Computed values

a-InGaZnO (In:Ga:Zn = 1:2:1), Ga atom (neighbours O at 1.84, 1.85 and 1.86 Å; H at 1.62 Å; nearest metal Zn at 3.00 Å; 1.62 Å from the defect) at an O vacancy holding two H (charge +2; as one H on metal and a hydroxyl; the missing O was bonded to 2 Ga and 1 Zn; nearest metals Ga at 1.7 Å, Zn at 2.1 Å, Ga at 2.9 Å, Ga at 3.1 Å and Zn at 3.3 Å) by r2SCAN (remark: not checked against measurements; a learned potential made the glass; includes a lasting rearrangement of the glass; without the cell's charged background, about 0.2 eV higher per unit of positive charge; with the core hole its sign may differ) => Ga 1s XPS binding energy shift (initial-state approximation) referenced to the mean of all Ga sites in the defect-free film 0.19 eV, initial-state Ga 1s core-level binding energy shift relative to the same atom in the defect-free structure 0.30 eV
a-Ga₂O₃, Ga atom (with a share of the trapped electrons; neighbours O at 1.90, 1.90 and 1.94 Å; H at 2.13 Å; nearest metal Ga at 2.41 Å; 1.68 Å from the defect) at an O vacancy holding one H (charge -1; as H on metal; the missing O was bonded to 3 Ga; nearest metals Ga at 1.7 Å, Ga at 1.7 Å, Ga at 2.0 Å, Ga at 3.3 Å and Ga at 3.3 Å) by r2SCAN (remark: not checked against measurements; a learned potential made the glass; metals trap two of the electrons; without the cell's charged background, about 0.2 eV higher per unit of positive charge; with the core hole its sign may differ) => Ga 1s XPS binding energy shift (initial-state approximation) referenced to the mean of all Ga sites in the defect-free film -0.53 eV, initial-state Ga 1s core-level binding energy shift relative to the same atom in the defect-free structure -0.28 eV
a-InGaO (In:Ga = 1:1), Ga atom (bonded to 5 O; 2.45 Å from the defect) at interstitial H (charge +1; as a hydroxyl; nearest metals Ga at 2.3 Å, Ga at 2.5 Å, In at 2.7 Å, In at 2.8 Å and Ga at 3.3 Å) by r2SCAN (remark: not checked against measurements; a learned potential made the glass; includes a lasting rearrangement of the glass; without the cell's charged background, about 0.2 eV higher per unit of positive charge; with the core hole its sign may differ) => Ga 1s XPS binding energy shift (initial-state approximation) referenced to the mean of all Ga sites in the defect-free film 0.18 eV, initial-state Ga 1s core-level binding energy shift relative to the same atom in the defect-free structure 0.13 eV
a-InGaZnO (In:Ga:Zn = 2:3:1), Ga atom (bonded to 5 O; 3.97 Å from the defect) at interstitial H (charge +1; as a hydroxyl; nearest metals Ga at 2.5 Å, Zn at 2.6 Å, Zn at 2.8 Å, In at 2.9 Å and In at 2.9 Å) by r2SCAN (remark: not checked against measurements; a learned potential made the glass; without the cell's charged background, about 0.2 eV higher per unit of positive charge; with the core hole its sign may differ) => Ga 1s XPS binding energy shift (initial-state approximation) referenced to the mean of all Ga sites in the defect-free film 0.20 eV, initial-state Ga 1s core-level binding energy shift relative to the same atom in the defect-free structure -0.02 eV
a-InGaZnO (In:Ga:Zn = 1:4:1), Ga atom (bonded to 4 O; 2.92 Å from the defect) at an O vacancy (charge 0; the missing O was bonded to 2 Ga and 1 Zn; nearest metals Zn at 1.3 Å, Ga at 1.5 Å, Ga at 2.9 Å, Ga at 3.2 Å and Ga at 3.3 Å) by r2SCAN (remark: not checked against measurements; a learned potential made the glass; with the core hole its sign may differ) => Ga 1s XPS binding energy shift (initial-state approximation) referenced to the mean of all Ga sites in the defect-free film 0.33 eV, initial-state Ga 1s core-level binding energy shift relative to the same atom in the defect-free structure 0.33 eV
a-InGaO (In:Ga = 1:5), Ga atom (bonded to 4 O; 3.65 Å from the defect) at an O vacancy (charge 0; the missing O was bonded to 1 In and 2 Ga; nearest metals Ga at 1.5 Å, Ga at 1.7 Å, In at 2.2 Å, Ga at 3.5 Å and Ga at 3.6 Å) by r2SCAN (remark: not checked against measurements; a learned potential made the glass; with the core hole its sign may differ) => Ga 1s XPS binding energy shift (initial-state approximation) referenced to the mean of all Ga sites in the defect-free film 0.07 eV, initial-state Ga 1s core-level binding energy shift relative to the same atom in the defect-free structure 0.06 eV
amorphous In-Ga-Zn oxide (In:Ga:Zn = 4:1:1), Ga atom (bonded to 4 O; 3.06 Å from the defect) at interstitial H (charge -1; as a hydroxyl; nearest metals In at 2.6 Å, In at 2.6 Å, In at 2.7 Å, Ga at 3.1 Å and In at 3.1 Å) by r2SCAN (remark: not checked against measurements; a learned potential made the glass; metals trap two of the electrons, and in HSE06 such forms are almost never as stable as charge +1; includes a lasting rearrangement of the glass; without the cell's charged background, about 0.2 eV higher per unit of positive charge; with the core hole its sign may differ) => Ga 1s XPS binding energy shift (initial-state approximation) referenced to the mean of all Ga sites in the defect-free film 0.20 eV, initial-state Ga 1s core-level binding energy shift relative to the same atom in the defect-free structure 0.07 eV
a-InGaZnO₄, Ga atom (bonded to 4 O; 3.61 Å from the defect) at an O vacancy with one H 3.5 Å away (charge -1; as H on metal; the missing O was bonded to 3 In and 1 Ga; the metals nearest to the vacant site are In at 1.6 Å, In at 1.8 Å, In at 2.2 Å, Zn at 3.5 Å and Ga at 3.6 Å) by r2SCAN (remark: not checked against measurements; a learned potential made the glass; metals trap two of the electrons, and in HSE06 such forms are almost never as stable as charge +1; without the cell's charged background, about 0.2 eV higher per unit of positive charge; with the core hole its sign may differ) => Ga 1s XPS binding energy shift (initial-state approximation) referenced to the mean of all Ga sites in the defect-free film -0.01 eV, initial-state Ga 1s core-level binding energy shift relative to the same atom in the defect-free structure 0.09 eV
a-InGaZnO (In:Ga:Zn = 1:3:2), Ga atom (bonded to 5 O; 3.14 Å from the defect) at interstitial H (charge -1; as H on metal; nearest metals In at 1.8 Å, In at 2.3 Å, Ga at 2.4 Å, Ga at 2.7 Å and Ga at 3.1 Å) by r2SCAN (remark: not checked against measurements; a learned potential made the glass; usually not the lowest form at this charge; includes a lasting rearrangement of the glass; without the cell's charged background, about 0.2 eV higher per unit of positive charge; with the core hole its sign may differ) => Ga 1s XPS binding energy shift (initial-state approximation) referenced to the mean of all Ga sites in the defect-free film 0.12 eV, initial-state Ga 1s core-level binding energy shift relative to the same atom in the defect-free structure 0.01 eV
a-GaZnO (Ga:Zn = 5:1), Ga atom (bonded to 4 O; to 5 O without the defect; 1.65 Å from the defect) at an O vacancy (charge 0; the missing O was bonded to 3 Ga; nearest metals Ga at 1.6 Å, Ga at 1.7 Å, Ga at 2.1 Å, Zn at 2.8 Å and Ga at 3.0 Å) by r2SCAN (remark: not checked against measurements; a learned potential made the glass; with the core hole its sign may differ) => Ga 1s XPS binding energy shift (initial-state approximation) referenced to the mean of all Ga sites in the defect-free film 0.00 eV, initial-state Ga 1s core-level binding energy shift relative to the same atom in the defect-free structure 0.25 eV
a-GaZnO (Ga:Zn = 2:1), Ga atom (bonded to 4 O; 3.80 Å from the defect) at an O vacancy holding one H (charge +1; as H on metal; the missing O was bonded to 2 Ga and 1 Zn; nearest metals Ga at 1.9 Å, Zn at 2.0 Å, Ga at 2.5 Å, Ga at 2.5 Å and Zn at 3.5 Å) by r2SCAN (remark: not checked against measurements; a learned potential made the glass; includes a lasting rearrangement of the glass; without the cell's charged background, about 0.2 eV higher per unit of positive charge; with the core hole its sign may differ) => Ga 1s XPS binding energy shift (initial-state approximation) referenced to the mean of all Ga sites in the defect-free film 0.22 eV, initial-state Ga 1s core-level binding energy shift relative to the same atom in the defect-free structure 0.42 eV
a-InGaZnO (In:Ga:Zn = 4:2:3), Ga atom (bonded to 4 O; 3.40 Å from the defect) at an O vacancy (charge 0; the missing O was bonded to 2 In and 2 Zn; nearest metals Zn at 1.8 Å, In at 1.9 Å, Zn at 2.1 Å, In at 2.4 Å and Ga at 3.4 Å) by r2SCAN (remark: not checked against measurements; a learned potential made the glass; with the core hole its sign may differ) => Ga 1s XPS binding energy shift (initial-state approximation) referenced to the mean of all Ga sites in the defect-free film -0.06 eV, initial-state Ga 1s core-level binding energy shift relative to the same atom in the defect-free structure -0.02 eV
amorphous In-Ga-Zn oxide (In:Ga:Zn = 5:1:3), Ga atom (bonded to 4 O; to 6 O without the defect; 3.17 Å from the defect) at interstitial H (charge -1; as H on metal; nearest metals Zn at 1.7 Å, Zn at 1.9 Å, In at 2.3 Å, Ga at 2.4 Å and Zn at 3.1 Å) by r2SCAN (remark: not checked against measurements; a learned potential made the glass; usually not the lowest form at this charge; without the cell's charged background, about 0.2 eV higher per unit of positive charge; with the core hole its sign may differ) => Ga 1s XPS binding energy shift (initial-state approximation) referenced to the mean of all Ga sites in the defect-free film 0.31 eV, initial-state Ga 1s core-level binding energy shift relative to the same atom in the defect-free structure 0.51 eV
a-InGaO (In:Ga = 1:2), Ga atom (bonded to 4 O; 2.43 Å from the defect) at an O vacancy holding two H (charge +2; as one H on metal and a hydroxyl; the missing O was bonded to 3 Ga; nearest metals Ga at 2.0 Å, Ga at 2.1 Å, Ga at 2.3 Å, Ga at 2.8 Å and Ga at 3.1 Å) by r2SCAN (remark: not checked against measurements; a learned potential made the glass; without the cell's charged background, about 0.2 eV higher per unit of positive charge; with the core hole its sign may differ) => Ga 1s XPS binding energy shift (initial-state approximation) referenced to the mean of all Ga sites in the defect-free film -0.24 eV, initial-state Ga 1s core-level binding energy shift relative to the same atom in the defect-free structure 0.02 eV
a-InGaZnO (In:Ga:Zn = 1:3:6), Ga atom (bonded to 4 O; 3.40 Å from the defect) at interstitial H (charge -1; as H on metal; nearest metals Zn at 1.6 Å, Zn at 1.7 Å, Zn at 2.9 Å, Zn at 3.1 Å and Zn at 3.2 Å) by r2SCAN (remark: not checked against measurements; a learned potential made the glass; usually not the lowest form at this charge; includes a lasting rearrangement of the glass; without the cell's charged background, about 0.2 eV higher per unit of positive charge; with the core hole its sign may differ) => Ga 1s XPS binding energy shift (initial-state approximation) referenced to the mean of all Ga sites in the defect-free film -0.02 eV, initial-state Ga 1s core-level binding energy shift relative to the same atom in the defect-free structure -0.11 eV
a-InGaZnO (In:Ga:Zn = 3:2:1), Ga atom (bonded to 5 O; 2.65 Å from the defect) at an O vacancy (charge 0; the missing O was bonded to 1 In, 2 Ga and 1 Zn; nearest metals In at 1.6 Å, Ga at 1.6 Å, Ga at 2.7 Å, Zn at 3.1 Å and Ga at 3.2 Å) by r2SCAN (remark: not checked against measurements; a learned potential made the glass; the structure isn't a minimum in HSE06; with the core hole its sign may differ) => Ga 1s XPS binding energy shift (initial-state approximation) referenced to the mean of all Ga sites in the defect-free film 0.34 eV, initial-state Ga 1s core-level binding energy shift relative to the same atom in the defect-free structure 0.23 eV
a-GaZnO (Ga:Zn = 1:1), Ga atom (bonded to 4 O; 3.79 Å from the defect) at an O vacancy holding two H (charge 0; as two H on metals; the missing O was bonded to 2 Ga and 1 Zn; nearest metals Ga at 1.8 Å, Ga at 2.1 Å, Zn at 2.1 Å, Ga at 3.5 Å and Zn at 3.7 Å) by r2SCAN (remark: not checked against measurements; a learned potential made the glass; with the core hole its sign may differ) => Ga 1s XPS binding energy shift (initial-state approximation) referenced to the mean of all Ga sites in the defect-free film 0.16 eV, initial-state Ga 1s core-level binding energy shift relative to the same atom in the defect-free structure 0.12 eV
a-InGaO (In:Ga = 3:1), Ga atom (bonded to 6 O; 2.41 Å from the defect) at two interstitial H from a split H2 (charge 0; as one H on metal and a hydroxyl; the metals nearest to either H are In at 1.9 Å, In at 2.4 Å, Ga at 2.4 Å, In at 2.5 Å and In at 2.9 Å) by r2SCAN (remark: not checked against measurements; a learned potential made the glass; with the core hole its sign may differ) => Ga 1s XPS binding energy shift (initial-state approximation) referenced to the mean of all Ga sites in the defect-free film -0.10 eV, initial-state Ga 1s core-level binding energy shift relative to the same atom in the defect-free structure 0.19 eV
amorphous In-Ga-Zn oxide (In:Ga:Zn = 1:1:2), Ga atom (neighbours O at 1.89, 1.94, 1.99 and 2.00 Å; H at 1.66 Å; nearest metal Zn at 3.14 Å; 1.66 Å from the defect) at an O vacancy with one H 2.2 Å away (charge -1; as H on metal; the missing O was bonded to 2 Ga and 1 Zn; the metals nearest to the vacant site are Ga at 1.6 Å, Zn at 1.7 Å, Ga at 2.7 Å, Zn at 3.1 Å and Zn at 3.2 Å) by r2SCAN (remark: not checked against measurements; a learned potential made the glass; metals trap two of the electrons, and in HSE06 such forms are almost never as stable as charge +1; includes a lasting rearrangement of the glass; without the cell's charged background, about 0.2 eV higher per unit of positive charge; with the core hole its sign may differ) => Ga 1s XPS binding energy shift (initial-state approximation) referenced to the mean of all Ga sites in the defect-free film 0.04 eV, initial-state Ga 1s core-level binding energy shift relative to the same atom in the defect-free structure -0.33 eV
amorphous In-Ga-Zn oxide (In:Ga:Zn = 2:1:1), Ga atom (bonded to 5 O; 2.83 Å from the defect) at an O vacancy holding one H (charge -1; as H on metal; the missing O was bonded to 3 In and 1 Zn; nearest metals Zn at 1.7 Å, In at 1.9 Å, In at 2.0 Å, In at 2.4 Å and Ga at 3.7 Å) by r2SCAN (remark: not checked against measurements; a learned potential made the glass; it may ionize in a larger cell; metals trap two of the electrons, and in HSE06 such forms are almost never as stable as charge +1; without the cell's charged background, about 0.2 eV higher per unit of positive charge; with the core hole its sign may differ) => Ga 1s XPS binding energy shift (initial-state approximation) referenced to the mean of all Ga sites in the defect-free film 0.17 eV, initial-state Ga 1s core-level binding energy shift relative to the same atom in the defect-free structure -0.05 eV